First-principles data

Within r²SCAN, Mn2Fe in Cmcm is found to have a principal component of the electric field gradient at the iron site of -2.96 ×10²¹ V/m² and an EFG asymmetry parameter η at the Fe site of 0.05. BaCuB2O5 in C2 was studied in r²SCAN, where its ΔEf equals -2.41 eV atom⁻¹. Within r²SCAN, Mg3Ni2Ag in P4/mmm is found to have a DOS at the Fermi level of 0.32 per eV per atom. Within r²SCAN+rVV10, Zn3SbBr3 in Pm is found to have an E_above_hull of 47 meV per atom, an E_coh of 2.37 eV atom⁻¹, a mass density of 4.45 g/cm³ and an E_form (SOC) of -0.617 eV atom⁻¹. Within r²SCAN, AgCrO4 in P21/c is found to have a net spin moment of 0.00 μB per atom. Cs2ScGaSe4 in Fddd was studied in r²SCAN+rVV10, where its Cs 5p electron count per atom (filled states) equals 6.0, its normalized first moment of the occupied Cs 5p projected density of states about the VBM equals -7.94 eV, its Sc 3d electron count per atom (filled states) equals 1.7, its Ga 4s electron count per atom (filled states) equals 1.0, its normalized first moment of the occupied Ga 4s projected density of states about the VBM equals -6.90 eV and its Ga 4p electron count per atom (filled states) equals 1.8. Within HSE06, Rb4Th2(P2Se6)3 in P-1 is found to have a calculated band-gap energy of 2.34 eV. Ba2ZrH8 in Pnma was studied in r²SCAN, where its mh* (∥ b) equals 1.3 mₑ and its hole eff. mass (a direction) equals 2.2 mₑ.